First-principles data

Calculations on RbMnPdF$_5$ [Imma] with PBE+U yield a lattice parameter a of 6.521 Å, a unit cell dimension b of 7.710 Å and a cell length c of 10.86 Å.

Calculations on Na$_6$PBi [P$\bar{6}$m2] (+2.25% biaxial strain in the (0001) plane) with PBEsol yield an energy difference ΔE with respect to the unstrained lattice of 3.892 meV/atom and a mean in-plane stress (negative in compression) of 1.182 GPa.